crystal; symmetry; theory; remark; result
Mg3V2O8; Cmce; r2SCAN meta-GGA; -; maximum polar-mode LO frequency ωLO 959 1/cm
CuSrTeO5; C2/c; r2SCAN meta-GGA; "has imaginary modes; without LO-TO splitting"; highest Γ-point phonon frequency 771 1/cm